Calculated properties

| formula | system | theory | remark | result |
|---|---|---|---|---|
| amorphous InGaZnO4 of low density (5.53 g/cm³) | Zn atom (bonded to 4 O; 3.50 Å from the defect) at an O vacancy holding one H (charge +1; as H on metal; the missing O was bonded to 1 In, 1 Ga and 1 Zn; nearest metals Zn at 1.9 Å, In at 2.1 Å, Ga at 2.7 Å, Zn at 3.4 Å and Zn at 3.4 Å) | LAK on r2SCAN geometries | such values missed their lab check; a learned potential made the glass; includes a lasting rearrangement of the glass | ⁶⁷Zn C_Q 31.7 MHz |
| α-cristobalite SiO2(101) slab with single (Q3) silanols at a coverage of 4.9 nm⁻² | F atom (in ClF2; bonded to Cl; F-Cl 1.64 Å) of reacted ClF3 (split into ClF2HO (with OH from the slab, with no bond to the surface) and F (on Si)), 0.61 nm⁻² coverage | PBEsol ΔSCF on r2SCAN+rVV10 geometries | not checked against measurements; other products may be lower; less sure, as electrons probably drifted into a level that the hole pulls down | F 1s binding energy minus the mean 1s binding energy of the inequivalent F atoms bonded to Cl in gaseous ClF3 -0.95 eV |